Computed values

compound; space group; system; theory; remark; result
Ti2AlN MAX phase; -; -; r²SCAN+rVV10; -; "elongation of the Wulff polyhedron 1.24; Wulff shape flatness 1; dominant facet family's share of the equilibrium crystal shape (ECS) area 42 %; average surface energy of the equilibrium crystal shape 2.33 J/m^2; formation energy at a particle size of 5 nm -1.084 eV per atom; ECS sphericity 0.94"
BiThTe; P4/nmm; -; r²SCAN+rVV10; -; "elongation of the Wulff polyhedron 1; Wulff shape flatness 1.141; dominant facet family's share of the equilibrium crystal shape (ECS) area 44 %; average surface energy of the equilibrium crystal shape 0.70 J/m^2; formation energy at a particle size of 5 nm -0.916 eV per atom; ECS sphericity 0.93"
YNiGa; Pnma; -; r²SCAN+rVV10; -; "elongation of the Wulff polyhedron 1.13; Wulff shape flatness 1.09; dominant facet family's share of the equilibrium crystal shape (ECS) area 34 %; average surface energy of the equilibrium crystal shape 1.535 J/m^2; formation energy at a particle size of 5 nm -0.448 eV per atom; ECS sphericity 0.94"
CsCl-type RuSi; Pm-3m; -; r2SCAN meta-GGA; -; "elongation of the Wulff polyhedron 1; Wulff shape flatness 1; average surface energy of the equilibrium crystal shape 1.709 J/m^2; formation energy at a particle size of 5 nm -0.479 eV per atom; ECS sphericity 0.93"
KZnAs; P4/nmm; -; r²SCAN+rVV10; -; "elongation of the Wulff polyhedron 1; Wulff shape flatness 2.3; dominant facet family's share of the equilibrium crystal shape (ECS) area 51 %; average surface energy of the equilibrium crystal shape 0.38 J/m^2; formation energy at a particle size of 5 nm -0.482 eV per atom; ECS sphericity 0.81"
SrPbLa8Si6O26; P3; face: (1 0 0); r2SCAN meta-GGA; -; "elongation of the Wulff polyhedron 1; contribution of {100} to the surface area of the equilibrium crystal shape (ECS) 0.0 %"
NbPdGe; Pnma; -; r2SCAN meta-GGA; -; "elongation of the Wulff polyhedron 1.04; Wulff shape flatness 1.03; dominant facet family's share of the equilibrium crystal shape (ECS) area 38.2 %; average surface energy of the equilibrium crystal shape 1.75 J/m^2; formation energy at a particle size of 5 nm -0.300 eV per atom; ECS sphericity 0.94"
Hf6PtSn2; P-62m; -; r2SCAN meta-GGA; -; "elongation of the Wulff polyhedron 1; Wulff shape flatness 1.05; dominant facet family's share of the equilibrium crystal shape (ECS) area 44 %; average surface energy of the equilibrium crystal shape 1.82 J/m^2; formation energy at a particle size of 5 nm -0.262 eV per atom; ECS sphericity 0.96"
Mn6Fe7; R-3m; -; r2SCAN meta-GGA; -; "elongation of the Wulff polyhedron 1.04; Wulff shape flatness 1; dominant facet family's share of the equilibrium crystal shape (ECS) area 28 %; average surface energy of the equilibrium crystal shape 2.125 J/m^2; formation energy at a particle size of 5 nm 0.245 eV per atom; ECS sphericity 0.97"
Zn2Ga; I4/mmm; -; r²SCAN+rVV10; -; "elongation of the Wulff polyhedron 1.61; Wulff shape flatness 1; dominant facet family's share of the equilibrium crystal shape (ECS) area 60 %; average surface energy of the equilibrium crystal shape 0.73 J/m^2; formation energy at a particle size of 5 nm 0.157 eV per atom; ECS sphericity 0.88"
TmCuS2; Pnma; -; r²SCAN+rVV10; -; "elongation of the Wulff polyhedron 1.01; Wulff shape flatness 1.224; dominant facet family's share of the equilibrium crystal shape (ECS) area 30 %; average surface energy of the equilibrium crystal shape 0.81 J/m^2; formation energy at a particle size of 5 nm -1.490 eV per atom; ECS sphericity 0.92"
RbBa2Bi3O9; P-3m1; -; r2SCAN meta-GGA; -; "elongation of the Wulff polyhedron 1; Wulff shape flatness 1.09; dominant facet family's share of the equilibrium crystal shape (ECS) area 17 %; average surface energy of the equilibrium crystal shape 0.78 J/m^2; formation energy at a particle size of 5 nm -1.672 eV per atom; ECS sphericity 0.96"
Sc6Cu2Al; Immm; -; r²SCAN+rVV10; -; "elongation of the Wulff polyhedron 1.01; Wulff shape flatness 1.02; dominant facet family's share of the equilibrium crystal shape (ECS) area 22 %; average surface energy of the equilibrium crystal shape 1.57 J/m^2; formation energy at a particle size of 5 nm 0.019 eV per atom; ECS sphericity 0.97"
GaSn2Sb; I-42d; -; r²SCAN+rVV10; -; "elongation of the Wulff polyhedron 1; Wulff shape flatness 1.02; average surface energy of the equilibrium crystal shape 0.653 J/m^2; formation energy at a particle size of 5 nm 0.145 eV per atom; ECS sphericity 0.94"
Au2Ga; Cmc2_1; -; r2SCAN meta-GGA; with most of the surface rearranged; "elongation of the Wulff polyhedron 1.07; Wulff shape flatness 1.275; dominant facet family's share of the equilibrium crystal shape (ECS) area 26 %; average surface energy of the equilibrium crystal shape 0.71 J/m^2; formation energy at a particle size of 5 nm -0.038 eV per atom; ECS sphericity 0.94"
Sc4Sb3S; Cmmm; -; r²SCAN+rVV10; -; "elongation of the Wulff polyhedron 1.1; Wulff shape flatness 1.005; dominant facet family's share of the equilibrium crystal shape (ECS) area 69 %; average surface energy of the equilibrium crystal shape 0.67 J/m^2; formation energy at a particle size of 5 nm -1.183 eV per atom; ECS sphericity 0.81"
Sr2CuO3; Immm; -; r²SCAN+rVV10; -; "elongation of the Wulff polyhedron 1.05; Wulff shape flatness 1.18; dominant facet family's share of the equilibrium crystal shape (ECS) area 37 %; average surface energy of the equilibrium crystal shape 1.027 J/m^2; formation energy at a particle size of 5 nm -2.250 eV per atom; ECS sphericity 0.87"
Ta5Ge3B; P6_3/mcm; -; r2SCAN meta-GGA; -; "elongation of the Wulff polyhedron 1.03; Wulff shape flatness 1; dominant facet family's share of the equilibrium crystal shape (ECS) area 39 %; average surface energy of the equilibrium crystal shape 2.074 J/m^2; formation energy at a particle size of 5 nm -0.253 eV per atom; ECS sphericity 0.96"
1T'-TaTe2; C2/m; -; r²SCAN+D4; -; "elongation of the Wulff polyhedron 1.04; Wulff shape flatness 2.53; dominant facet family's share of the equilibrium crystal shape (ECS) area 50 %; average surface energy of the equilibrium crystal shape 0.31 J/m^2; formation energy at a particle size of 5 nm -0.350 eV per atom; ECS sphericity 0.77"
SrHfAs2; R-3m; -; r²SCAN+rVV10; -; "elongation of the Wulff polyhedron 1.07; Wulff shape flatness 1; dominant facet family's share of the equilibrium crystal shape (ECS) area 100 %; average surface energy of the equilibrium crystal shape 0.74 J/m^2; formation energy at a particle size of 5 nm -1.173 eV per atom; ECS sphericity 0.81"
LaAl12O19; P6_3mc; -; r2SCAN meta-GGA; -; "elongation of the Wulff polyhedron 1; Wulff shape flatness 1.63; dominant facet family's share of the equilibrium crystal shape (ECS) area 53 %; average surface energy of the equilibrium crystal shape 0.841 J/m^2; formation energy at a particle size of 5 nm -3.183 eV per atom"
SrAg8Al4; I4/mmm; -; r²SCAN+rVV10; -; "elongation of the Wulff polyhedron 1; Wulff shape flatness 1.04; dominant facet family's share of the equilibrium crystal shape (ECS) area 25 %; average surface energy of the equilibrium crystal shape 1.23 J/m^2; formation energy at a particle size of 5 nm 0.000 eV per atom; ECS sphericity 0.97"
ScZr2Sb; Cmcm; -; r²SCAN+rVV10; -; "elongation of the Wulff polyhedron 1.01; Wulff shape flatness 1.36; dominant facet family's share of the equilibrium crystal shape (ECS) area 40 %; average surface energy of the equilibrium crystal shape 1.428 J/m^2; formation energy at a particle size of 5 nm -0.370 eV per atom; ECS sphericity 0.91"
thortveitite (Sc2Si2O7); C2/m; -; r²SCAN+U; -; "elongation of the Wulff polyhedron 1.117; Wulff shape flatness 1.34; dominant facet family's share of the equilibrium crystal shape (ECS) area 46 %; average surface energy of the equilibrium crystal shape 1.20 J/m^2; formation energy at a particle size of 5 nm -3.419 eV per atom; ECS sphericity 0.89"